First-principles data

1. F-terminated Si(100)-(2×1) (one F per dimer atom), O atom (in CH2O2; bonded to C, and to Si of the surface) of reacted HCOOH (inserted into a surface Si-Si bond), coverage 0.85 per nm²: HSE06 ΔSCF on r2SCAN+rVV10 geometries (remark: other products may be lower) O 1s core-level binding energy (CLBE, from the surface's pre-adsorption vacuum level, aligned to one measured peak) 538.22 eV
2. amorphous In-Ga-Zn oxide (In:Ga:Zn = 1:4:1), O atom (bonded to 2 Ga and 1 Zn; 3.02 Å from the defect) at an O vacancy (charge 0; the missing O was bonded to 1 In and 2 Ga; nearest metals Ga at 1.8 Å, In at 1.8 Å, Ga at 2.6 Å, Ga at 3.3 Å and Ga at 3.3 Å): HSE06 on r2SCAN geometries (remark: such values missed their lab check; a learned potential made the glass) NQCC C_Q for ¹⁷O 4.55 MHz
3. one Se atom on isolated single-layer h-BN with a tetravacancy of one N and its three neighbours, functionalized with 6 H atoms, one on each rim atom: rev-vdW-DF2 on r2SCAN+rVV10 geometries (remark: r2SCAN+rVV10 missed the one such barrier measured; the atom probably desorbs more easily than it passes; partly strain, at r2SCAN+rVV10's lattice constant) penetration barrier through the sheet from the landing site 1.50 eV
4. Si dangling bond back-bonded to three O atoms near the interface of SiO2 on Si0.5Ge0.5(001) strained to Si, 3.6 Å into the amorphous SiO2 from interface 2, total charge 0, reaction: Si-H + HCl → Si-Cl + H2: r2SCAN + harmonic transition-state theory (remark: one path at one site in one model; the products have a lower arrangement; only H's modes are counted; no tunnelling; not checked against measurements) kinetic isotope effect on the reverse rate constant, kH/kD, at 125 °C 2.1, kinetic isotope effect on the reverse rate constant, kH/kD, at 400 °C 2.1
5. gaseous WHEt5, name: pentaethylhydridotungsten: binary-encounter-Bethe (BEB) theory on G0W0 levels//ωB97X-D3(BJ) (remark: not checked against measurements) total ionization cross section at an incident electron energy of 10 eV 0.647 Å², total ionization cross section at an incident electron energy of 12 eV 2.37 Å², total ionization cross section at an incident electron energy of 15 eV 7.04 Å², total ionization cross section at an incident electron energy of 20 eV 16.3 Å², total ionization cross section at an incident electron energy of 30 eV 28.9 Å², total ionization cross section at an incident electron energy of 50 eV 38.1 Å²
6. hydroxylated (-111) surface of monoclinic ZrO2 with 4.5 bridging OH groups per nm², Co atom (in C12H10Co2O6; bonded to 4 C and Co, and to O of the surface) of reacted dicobalt hexacarbonyl tert-butylacetylene (rearranged), coverage 0.75 per nm²: HSE06 ΔSCF on r2SCAN+rVV10 geometries (remark: not checked against measurements; other products may be lower; less sure for a transition metal in a compound) core-level Co 2p3/2 binding-energy shift (relative to Co bonded to 5 C and Co in gaseous CCTBA) -0.52 eV
7. Si dangling bond (backed by three N) with P in place of the Si near the interface of SiO2 on Si3N4 (model 2), 2.3 Å into the amorphous Si3N4 from interface 1: r²SCAN (remark: one site in one model; shallow levels aren't counted; the defect moves or rebonds away from this site; its depth differs with its charge) preferred charge state for a Fermi level at the valence band top of amorphous Si3N4 0.00 e, thermodynamically stable charge state for EF at the a-Si3N4 CBM -2 e
8. amorphous 2:1:3 indium-gallium-zinc oxide, O atom (of a hydroxyl; neighbours Zn at 2.03 Å (which has 3 O), Zn at 2.10 Å (3 O), Zn at 2.10 Å (4 O); H at 1.010 Å; 1.01 Å from the defect) at interstitial H (charge -1; as a hydroxyl; nearest metals Zn at 2.5 Å, Ga at 2.7 Å, Zn at 2.7 Å, In at 2.9 Å and In at 2.9 Å): LAK ΔSCF on r2SCAN geometries (remark: a learned potential made the glass; it may ionize in a larger cell; metals trap two of the electrons, and in HSE06 such forms are almost never as stable as charge +1; includes a lasting rearrangement of the glass; without the cell's charged background, about 0.2 eV higher per unit of positive charge) O 1s XPS binding energy shift vs. the mean over O atoms in the defect-free film 0.71 eV